Computed values

PET-MAD-S 1.6 (machine-learned potential) predicts that HgAg2SiS2Te2 [C2] has an E_form of -0.28 eV per atom.
rev-vdW-DF2 gives In5B2N5P2 [R3m] an E_form of 0.35 eV per atom.
r2SCAN+rVV10 predicts that Hg2ZnS2Se [C2] has an E_form of -0.43 eV per atom.
SCAN+rVV10 predicts that Cs8SeSTe2 [P2/m] (remark: doubtful: it includes the strain energy of another functional's geometry) has an E_form of -1.22 eV per atom.
r2SCAN gives Na2IrBr6 [Fm-3m] an E_form of -1.00 eV per atom.
PET-OMAD-S (machine-learned potential) gives Pt4In3Ge [I4/mmm] (remark: doubtful: it relaxed to a cell whose proportions differ from the given one's by over 8%) an E_form of -0.30 eV per atom.
LDA predicts that Cs2SCl4Br2 [I4/mmm] has an E_form of -1.30 eV per atom.
MACE-MPA-0 (machine-learned potential) gives orthorhombic WP an E_form of -0.42 eV per atom.